According to rev-vdW-DF2, the CCHCHCHCCHC/Ru(10-11) adsorption system (remark: this method missed its lab check) has an E_f (vs. CH4(g), H2(g)) of 5.30 eV.